Calculated properties

CaRhZn2Ga in Imm2 by r2SCAN -> average Bader volume of Ca 13.8 Å3, average Bader volume of Rh 22.2 Å3, average Bader volume of Zn 17.0 Å3, average Bader volume of Ga 19.5 Å3
Ca5P2 in C2/c by r2SCAN+rVV10 -> average Bader volume of Ca 18.6 Å3, average Bader volume of P 42.3 Å3
Ca2CoRu3Ge4 in P-4m2 by r2SCAN -> average Bader volume of Ca 13.4 Å3, average Bader volume of Co 14.9 Å3, average Bader volume of Ru 19.7 Å3, average Bader volume of Ge 18.8 Å3
Ag2CuAuF6 in P-1 by r2SCAN -> average Bader volume of Ag 18.1 Å3, average Bader volume of Cu 8.7 Å3, average Bader volume of Au 17.8 Å3, average Bader volume of F 12.2 Å3
CuPdSe4 in P2/c by r2SCAN -> average Bader volume of Cu 12.8 Å3, average Bader volume of Pd 18.0 Å3, average Bader volume of Se 23.1 Å3
Hg3Tl2S2 in Cmmm by r2SCAN+rVV10 -> average Bader volume of Hg 33.8 Å3, average Bader volume of Tl 27.9 Å3, average Bader volume of S 26.8 Å3
Mg4Rh2AlSi in P-6m2 by r2SCAN -> average Bader volume of Mg 6.6 Å3, average Bader volume of Rh 38.9 Å3, average Bader volume of Al 11.5 Å3, average Bader volume of Si 21.4 Å3
Ca2Mg2Zn in C2/c by r2SCAN -> average Bader volume of Ca 17.8 Å3, average Bader volume of Mg 25.9 Å3, average Bader volume of Zn 49.8 Å3
Li2ZnF4 in C2/m by r2SCAN -> average Bader volume of Li 3.0 Å3, average Bader volume of Zn 8.8 Å3, average Bader volume of F 15.7 Å3
NdNiIn4 in Cmcm by r2SCAN -> average Bader volume of Nd 22.2 Å3, average Bader volume of Ni 16.4 Å3, average Bader volume of In 23.9 Å3
Sr2Bi2O2Se3 in C2/m by r2SCAN -> average Bader volume of Sr 18.8 Å3, average Bader volume of Bi 23.8 Å3, average Bader volume of O 15.7 Å3, average Bader volume of Se 35.5 Å3
CuCrRuO6 in Cc by r2SCAN+U -> average Bader volume of Cu 9.2 Å3, average Bader volume of Cr 6.7 Å3, average Bader volume of Ru 9.4 Å3, average Bader volume of O 11.3 Å3
Ra2AmSbO6 in R-3m by r2SCAN -> average Bader volume of Ra 26.1 Å3, average Bader volume of Am 16.7 Å3, average Bader volume of Sb 9.0 Å3, average Bader volume of O 14.0 Å3
ScPt in Cmcm by r2SCAN -> average Bader volume of Sc 10.6 Å3, average Bader volume of Pt 26.6 Å3
YSc6Mg in P-6m2 by r2SCAN -> average Bader volume of Y 30.2 Å3, average Bader volume of Sc 24.8 Å3, average Bader volume of Mg 18.5 Å3
V2Ru3In in P4/mmm by r2SCAN -> average Bader volume of V 9.1 Å3, average Bader volume of Ru 17.5 Å3, average Bader volume of In 16.1 Å3
Mg2ScNbO6 in R3 by r2SCAN -> average Bader volume of Mg 4.7 Å3, average Bader volume of Sc 8.5 Å3, average Bader volume of Nb 9.0 Å3, average Bader volume of O 13.8 Å3
V3PtC in Imma by r2SCAN -> average Bader volume of V 9.4 Å3, average Bader volume of Pt 23.6 Å3, average Bader volume of C 10.5 Å3
Sc2RuGa3 in R-3m by r2SCAN -> average Bader volume of Sc 11.8 Å3, average Bader volume of Ru 22.1 Å3, average Bader volume of Ga 18.0 Å3
ZrTi2W in P4/mmm by r2SCAN -> average Bader volume of Zr 21.9 Å3, average Bader volume of Ti 12.7 Å3, average Bader volume of W 24.9 Å3
SrCuScS3 in C2/m by r2SCAN -> average Bader volume of Sr 17.7 Å3, average Bader volume of Cu 14.4 Å3, average Bader volume of Sc 10.2 Å3, average Bader volume of S 26.7 Å3
K4Pa3UTe8 in R-3m by r2SCAN+rVV10 -> average Bader volume of K 22.0 Å3, average Bader volume of Pa 24.8 Å3, average Bader volume of U 24.4 Å3, average Bader volume of Te 47.6 Å3
Pd2ZrGa in Pmmn by r2SCAN -> average Bader volume of Pd 18.5 Å3, average Bader volume of Zr 13.1 Å3, average Bader volume of Ga 15.1 Å3
RhSiTe in P21/c by r2SCAN -> average Bader volume of Rh 18.4 Å3, average Bader volume of Si 14.0 Å3, average Bader volume of Te 25.4 Å3